Computed values

[r2SCAN+U shifted to the HSE06 gap] MgTi₈O₁₆ (space group P1): calculated onset above band gap = 0.30 eV, onset of direct absorption at 10 per μm = 1.60 eV, direct absorption at 589 nm = 18 per μm, efficiency of an ideal solar cell 0.5 μm thick by direct absorption = 21.8 %
[r2SCAN shifted to the HSE06 gap+SOC] Ra₂PoO (space group P4/nmm): calculated onset above band gap = 0.09 eV, onset of direct absorption at 10 per μm = 2.84 eV, direct absorption at 589 nm = 3.0 per μm, efficiency of an ideal solar cell 0.5 μm thick by direct absorption = 22.8 %